Simulation summary

diamond cubic silicon [Fd-3m], Al substitutional adjacent to a Ni interstitial, charge 0, spin 1/2, about Cs symmetry, nucleus: Si with 4 Si at 2.34 to 2.36 Å, 4.51 Å from the atom with the most spin, mean of 2 alike by HSE06 (remark: the isotropic part lacks core polarization) -> ²⁹Si principal hyperfine coupling constant (smallest in magnitude) -13.2 MHz, ²⁹Si principal hyperfine coupling constant (intermediate in magnitude) -13.6 MHz, largest-magnitude principal component of A(²⁹Si) -22.5 MHz
4H-silicon carbide [P63mc], P replacing Si adjacent to a C self-interstitial, 4H polytype, charge 0, spin 1/2, on the hexagonal site of Si, about Cs symmetry, nucleus: Si with 5 C at 1.86 to 2.21 Å, 2.21 Å from the atom with the most spin, mean of 2 alike by HSE06 (remark: the isotropic part lacks core polarization) -> ²⁹Si principal hyperfine coupling constant (smallest in magnitude) -41.8 MHz, ²⁹Si principal hyperfine coupling constant (intermediate in magnitude) -44.2 MHz, largest-magnitude principal component of A(²⁹Si) -52.3 MHz